Calculated properties

When the reaction F* + H* → HF(g) (recombinative desorption) at two bonded surface atoms (Ge-F and Ge-H) on Si(110) surface with all other surface sites capped by H (slab model with a 1.25 nm² lateral cell) is calculated with transition-state theory on HSE06-D3(BJ)//r2SCAN+rVV10 with a CCSD(T) cluster correction (remark: r2SCAN+rVV10 missed its lab check on barriers), the log10 of the rate constant of crossing the barrier in s⁻¹ (400 °C) is -3.9, the log10 of the rate constant of crossing the barrier in s⁻¹ (600 °C) is 0.0, the log10 of the rate constant of crossing the barrier in s⁻¹ (800 °C) is 2.5 and the log10 of the rate constant of crossing the barrier in s⁻¹ (1000 °C) is 4.2.
We ran transition-state theory on ωB97M-V//r2SCAN+rVV10 on the reaction Si2H6(g) + H* → Si2H5* + H2(g) (exchange with a surface group; the molecule's Si atom gives one of its own H atoms to the leaving group, and takes the surface's) at a surface Si atom on Si(001)-2x1:H (slab model with a 2.36 nm² lateral cell) (remark: not checked against measurements) and found that its log10 of the rate constant of crossing the barrier in s⁻¹ (from the adsorbed state, 800 °C) is 3.3 and its log10 of the rate constant of crossing the barrier in s⁻¹ (from the adsorbed state, 1000 °C) is 5.0.